DFT results

Measurements on Cr2S3 (phase not stated) find a thermal conductivity of 2.43 W/(m K). Calculations on rhombohedral Cr2S3 (R-3c, no. 167) (temperature: 300) with Boltzmann equation in the hybrid HSE06 (remark: without scattering by spins) yield an orientationally averaged κph at T = 300 K from the BTE with HSE06 force constants of 27.90 W/(m K), a lattice thermal conductivity along the least conductive direction at 300 K (BTE, HSE06) of 25.26 W/(m K) and a κL anisotropy (max/min) at 300 K from the HSE06 phonon BTE of 1.31.
Calculations on the (100) surface plane of monoclinic Ge5P6 (C2/m, no. 12) with DFT-r2SCAN yield an E_vac − E_VBM of 5.7 eV.
With DFT-r2SCAN, we obtain for MgIn2P12N22 (Pm) a mean free path above which phonons carry half of the heat at 300 K (Boltzmann transport, r²SCAN) of 23.4 nm, a mean κ_lat at 300 K with no phonon–isotope scattering (r2SCAN phonon BTE) of 9.48 W/(m K) and a four-phonon scattering fraction for heat-carrying modes at 300 K from the Boltzmann transport equation with r2SCAN of 8.1 %.
Calculations on tetragonal Ge2Si (P42/ncm, no. 138) with DFT-r2SCAN yield a formation energy from the elements of 0.1 eV per atom.
Calculations on cubic W4PbO12 (Im-3m, no. 229) with DFT-r2SCAN yield a modulus of elasticity in shear of 129 GPa and a Young's modulus of 329 GPa.
Calculations on orthorhombic ordered Ge0.125Si0.875C (Pmm2, no. 25) with DFT-r2SCAN yield a volume per atom of 11 Å³/atom.
Calculations on the (0001) surface plane of trigonal Al2Ga4O9 (P-3c1, no. 165) with DFT-r2SCAN yield an E_vac − E_VBM of 6.8 eV.
With r²SCAN+rVV10, we obtain for the (112) surface plane of tetragonal TiMgN2 (I-42d, no. 122) a surface energy γ of 2.4 J/m2.
With Boltzmann equation in r²SCAN+rVV10, we obtain for monoclinic GeSiTe3 (C2, no. 5) (temperature: 300) (remark: relaxed again to a volume 9% smaller than its try's) an average lattice thermal conductivity at 300 K from the Boltzmann transport equation with r2SCAN of 0.76 W/(m K), a lowest directional κL at 300 K (r2SCAN, phonon BTE) of 0.52 W/(m K), a κph anisotropy ratio (max/min, 300 K, r2SCAN-BTE) of 1.85, a mean relative spectral width of the phonon modes at 300 K from Boltzmann transport theory at the r²SCAN level of 1.77 % and a fraction of the phonon thermal conductivity carried by interband tunneling at 300 K (r2SCAN BTE) of 7.03 %.
Calculations on cubic Ru3PaB (Pm-3m, no. 221) with DFT-r2SCAN yield a modulus of elasticity in shear of 118 GPa and a Young's modulus of 305 GPa.
Calculations on the (0001) surface plane of hexagonal BTe (P63/mmc, no. 194) with r²SCAN+rVV10 yield a surface energy γ of 0.1 J/m2.
Calculations on cubic HgBa2SbO6 (Fm-3m, no. 225) with DFT-r2SCAN yield a formation energy from the elements of -1.9 eV per atom.
With DFT-HSE06, we obtain for BaZn2P2 (P-3m1) a formation energy from the elements of -0.8 eV per atom.
With Meep, on r²SCAN with the gap of HSE06, we obtain for hexagonal NaGeN (P63mc, no. 186) a wire-grid polarisation extinction ratio for 193 nm light of 31.2 dB and a wire-grid transmission for the passed polarisation at 193 nm of 26 %.
With DFT-r2SCAN, we obtain for rhombohedral TaLi6Te4I3 (R3, no. 146) a bulk elastic modulus of 18 GPa.
Calculations on trigonal Sn3AsTe2 (P-3m1, no. 164) with r²SCAN+rVV10, from the Fermi surface yield a ⟨ωp⟩ of 4.70 eV.